Q: What does DFT-r2SCAN give for BaGeOF4 (Pbcm)?
A: The low-frequency dielectric constant is 9.6.

Q: What does DFT-r2SCAN give for the scandium sulfide Sc6S5 (C2/m)?
A: The Tc (μ* = 0.10) is 0.46 K and the Tc (μ* = 0.16) is 0.00 K.

Q: What does DFT-r2SCAN give for ZnBeSe2 (Pmn21)?
A: The elastic constant C11 is 128 GPa, the elastic constant C12 is 27.3 GPa, the elastic constant C13 is 51.5 GPa, the elastic constant C22 is 140 GPa, the elastic constant C23 is 54.9 GPa and the elastic constant C33 is 109 GPa.

Task: estimate the r²SCAN+rVV10 and r²SCAN result for Cd7ZnTe8 (F-43m).
Answer: Raman shift of the strongest line 107 cm-1, percentage of the total Raman spectral area in the strongest line 34, Raman scattering efficiency of the most intense mode 100 ×10⁻⁹ per cm per sr, sum of the scattering efficiencies of all Raman lines 310 ×10⁻⁹ per cm per sr and ⟨ε∞⟩ 7.56

Task: estimate the DFT-r2SCAN result for orthorhombic CaZrO3.
Answer: Raman shift of the strongest line 435 cm-1, percentage of the total Raman spectral area in the strongest line 15, Raman scattering efficiency of the most intense mode 41 ×10⁻⁹ per cm per sr, sum of the scattering efficiencies of all Raman lines 280 ×10⁻⁹ per cm per sr and ⟨ε∞⟩ 4.27

Task: estimate the DFT-r2SCAN result for AgRuTeO6 (P-31c) (remark: may be too low, without LO-TO splitting).
Answer: largest phonon frequency in the Brillouin zone 660 cm-1

Task: estimate the r²SCAN+rVV10 result for ZnIn2SeS3 (P1) (at T = 300 K).
Answer: median heat-carrier MFP 100 nm, median group velocity of heat-carrying phonons 2.1 km/s and median lifetime of the phonons responsible for heat conduction 43 ps

Task: estimate the r²SCAN+rVV10 and r²SCAN result for the silver indium selenide AgIn5Se8 (P-42m).
Answer: maximum thickness-shear-mode (TSM) coupling coefficient k² 2.9 %, highest transverse thin-film piezoelectric coefficient e31,f 0.29 C m⁻² and largest energy harvesting figure of merit e31,f²/ε 0.9 GPa